Computed values

ZnCdMgO3 (Cm), (010) surface, 5.0 Å thick
functional: GGA-PBE
remark: doubtful: it includes the strain energy of another functional's geometry
surface energy: 1.0 J/m²

AgAu3Pd2 (C2/m), (100) surface, 4.6 Å thick
functional: EAM (force field)
surface energy: 1.1 J/m²

β-gallium oxide, (100) surface, 17.9 Å thick
functional: r2SCAN meta-GGA
surface energy: 0.7 J/m²

Ir3Rh (C2/m), (010) surface, 4.1 Å film
functional: DFT-LDA
remark: doubtful: it includes the strain energy of another functional's geometry
surface energy: 3.9 J/m²

FeCo (P2_1/m), (010) surface, 8.0 Å thick
functional: EAM (force field)
surface energy: 1.8 J/m²

Nb2AsP (Imm2), (010) surface, 5.1 Å film
functional: GGA-PBEsol
remark: doubtful: it includes the strain energy of another functional's geometry
surface energy: 2.8 J/m²

silver (R-3m), (0001) surface, 7.3 Å thick
functional: GGA-PBE
surface energy: 0.8 J/m²
experiment: Ag (Fm-3m): mean surface energy = 1.13 J/m² (solid-vapor)

NiPdGe2 (P2_1/m), (010) surface, 5.3 Å thick
functional: PW91
remark: doubtful: it includes the strain energy of another functional's geometry
surface energy: 1.1 J/m²

ordered Hf0.5Zr0.5N (P4/mmm), (110) surface, 4.6 Å thick
functional: LDA (VWN)
remark: doubtful: it includes the strain energy of another functional's geometry
surface energy: 1.9 J/m²

VWCN (R3m), (11-20) surface, 9.1 Å film
functional: GGA-PBEsol
remark: doubtful: it includes the strain energy of another functional's geometry
surface energy: 2.5 J/m²

Pb2Bi2Te5 (Cm), (010) surface, 9.5 Å film
functional: GGA-PBEsol
surface energy: 0.3 J/m²

hexagonal germanium dioxide, (0001) surface, 5.6 Å thick
functional: GGA-PBE
remark: doubtful: it includes the strain energy of another functional's geometry
surface energy: 1.7 J/m²

gamma titanium aluminide, (110) surface, 5.9 Å thick
functional: EAM (force field)
surface energy: 1.2 J/m²

ordered AlP0.25As0.75 (Cm), (010) surface, 6.0 Å thick
functional: GGA-PBEsol
surface energy: 0.8 J/m²

ordered AlP0.5As0.5 (R3m), (11-20) surface, 4.0 Å thick
functional: PBE+D3(BJ)
remark: doubtful: it includes the strain energy of another functional's geometry
surface energy: 0.8 J/m²

Cu2PdPt (C2/m), (010) surface, 5.5 Å thick
functional: SevenNet-l3i5 (machine-learned potential)
surface energy: 1.7 J/m²

PbSiC2 (P3m1), (11-20) surface, 3.4 Å thick
functional: PET-OMat-S (machine-learned potential)
surface energy: 0.8 J/m²

MoTaZr (Cmmm), (010) surface, 13.9 Å thick
functional: WC
remark: doubtful: it includes the strain energy of another functional's geometry
surface energy: 1.9 J/m²

stishovite (silica) (P4_2/mnm), (100) surface, 6.3 Å thick
functional: GGA-PBE
remark: doubtful: it includes the strain energy of another functional's geometry
surface energy: 1.1 J/m²
experiment: SiO2 (amorphous): mean surface energy = 0.27 J/m² (surface enthalpy)

Ti3CN2 (I4/mmm), (001) surface, 6.4 Å thick
functional: GGA-PBE
remark: doubtful: it includes the strain energy of another functional's geometry
surface energy: 1.1 J/m²

wurtzite AlN (P63mc), (10-10) surface, 13.6 Å film
functional: MEAM (force field)
surface energy: 1.6 J/m²

ZnLi (Pm-3m), (110) surface, 6.4 Å thick
functional: PBE+D3(BJ)
remark: doubtful: it includes the strain energy of another functional's geometry
surface energy: 1.1 J/m²

InBNP (R3m), (11-20) surface, 5.1 Å thick
functional: GGA-PBE
surface energy: 0.9 J/m²

vacancy-ordered double perovskite potassium hexabromoplatinate(IV) (Fm-3m), (111) surface, 18.3 Å thick
functional: PET-OMat-S (machine-learned potential)
surface energy: 0.0 J/m²

thallium metavanadate (Pbcm), (010) surface, 16.4 Å thick
functional: GGA-PBEsol
surface energy: 0.2 J/m²

rock-salt indium nitride (Fm-3m), (001) surface, 7.0 Å thick
functional: GGA-PBEsol
surface energy: 0.9 J/m²

AlAg2Sc (Fm-3m), (110) surface, 9.2 Å thick
functional: GGA-PBEsol
surface energy: 1.4 J/m²

ruthenium (Fm-3m), (311) surface, 4.6 Å thick
functional: optB88-vdW
remark: doubtful: it includes the strain energy of another functional's geometry
surface energy: 3.1 J/m²

Cu2TiMg (P4/mmm), (110) surface, 4.4 Å thick
functional: PET-OMat-S (machine-learned potential)
surface energy: 1.3 J/m²

InGaSb2 (P3m1), (11-20) surface, 4.5 Å film
functional: PET-MAD-S 1.6 (machine-learned potential)
surface energy: 0.4 J/m²

face-centered cubic nickel, (111) surface, 8.0 Å thick
functional: GGA-PBEsol
surface energy: 2.3 J/m²
experiment: Ni (Fm-3m): mean surface energy = 2.28 J/m²

CoFe3 (Pmma), (100) surface, 7.9 Å thick
functional: DFT-LDA
remark: doubtful: it includes the strain energy of another functional's geometry
surface energy: 3.0 J/m²